DFT results

Q: What does DFT-PBE give for a two-dimensional structure of Sn3Te4Se2 (remark: doubtful: the cell and its end members may not have kept one structure)?
A: The energy of mixing from SnTe2 and SnSe2 as such sheets is 5.693 meV/atom.

Task: estimate the DFT-PBEsol result for Cu2Al3 (space group I4/mmm).
Answer: density of states within about 0.2 eV of the Fermi level 0.337 states/eV per atom

Q: What does DFT-HSE06 give for the (100) surface of HfTiO4 (space group Pmma) (5.8 Å film)?
A: The theoretical band gap is 3.84 eV.
When HfTiO4 (orthorhombic, Pbcn) is measured, the optical gap is 3.42 eV (film, as deposited, indirect allowed transition, XPS Hf:Ti 0.48:0.52, optical absorption).

Task: estimate the DFT-PBEsol result for Ag3CuAu2In2 (space group Pmm2, orthorhombic).
Answer: density of states within about 0.4 eV of the Fermi level 0.270 states/eV per atom and energy of mixing from Ag3Cu3In2 and Ag3Au3In2 in the Pmm2 structure -16.59 meV/atom

Task: estimate the SevenNet-l3i5 (machine-learned potential) result for NaBiSeS (space group I41md).
Answer: volume 25.6 Å³/atom

Q: What does HSE06@PBE give for monoclinic HfO2(010) (7.8 Å film)?
A: The electron affinity is 1.57 eV.
When HfO2 (phase not stated) is measured, the electron affinity is 2.5 eV.

Q: What does DFT-PBEsol give for AuCuSn2(11-20) (space group P-3m1, trigonal) (6.3 Å film)?
A: The density of states within about 0.2 eV of the Fermi level is 0.559 states/eV per atom.

Q: What does DFT-PBEsol give for SnSb(100) (space group I-4m2, tetragonal) (5.9 Å film)?
A: The mean distance to the nearest neighbour is 3.057 Å, the distance between the film's outermost nuclei is 3.358 Å and the shortest distance between two atoms is 3.057 Å.

Task: estimate the HSE06@PBE result for CaHF(110) (space group F-43m, cubic) (9.7 Å film).
Answer: theoretical smallest direct gap 5.279 eV

Task: estimate the SevenNet-l3i5 (machine-learned potential) result for ordered Hf0.5Zr0.5O2(010) (space group P21/m, monoclinic) (3.6 Å film).
Answer: surface energy 0.81 J/m2

Q: What does DFT-PBEsol give for AgCuIn2Te4 (space group I-4, tetragonal)?
A: The lattice constant a is 6.306 Å and the lattice constant c is 12.61 Å.

Q: What does vdW-DF-cx give for MoN (space group P63/mmc) (remark: doubtful: it includes the strain energy of another functional's geometry)?
A: The formation energy is -0.84 eV/atom.
In the lab, MoN (phase not stated) shows a formation enthalpy of -17 kcal/mol.

Task: estimate the DFT-PBE result for a sheet of Pt2TeSSe2 (remark: doubtful).
Answer: ionization energy 5.25 eV

Q: What does DFT-PBEsol give for B substituting for C in a sheet of C (1 in 32)?
A: The work function is 5.22 eV.

Q: What does PBE0 give for 2H-ZnS?
A: The theoretical widest gap near the Fermi level is 4.145 eV and the theoretical gap between filled and empty levels is 4.145 eV.
Experiment gives ZnS (P63mc) a band gap of 3.91 eV (2H, 2 K, gap at Gamma).

Q: What does DFT-r2SCAN give for a neutral Te-site vacancy (site 2 of 2) in a sheet of As2Te3 (30-atom cell)?
A: The electron affinity is 3.85 eV.